Calculated properties

We ran a mean-field microkinetic model on rev-vdW-DF2 (worse than guessing on published processes) on thermal ALD of MoSi2 with MoOCl4 precursor followed by SiH3CH3 co-reactant on MoSi2(10-11) (hexagonal phase, Si termination) (doses: 10 Pa for 2 s then 100 Pa for 10 s, with 5 s purges) (remark: this model missed its lab check; some by-products' volatility is assumed; saturation is unsure, as dense layers rebuild the surface; etching, with solid C favoured; that may be false, as this functional puts deposition too far uphill; etching may be this functional's error) and found that its net Mo growth per cycle (400 °C) is -0.54 atoms/nm² and its net Si growth per cycle (400 °C) is -1.1 atoms/nm².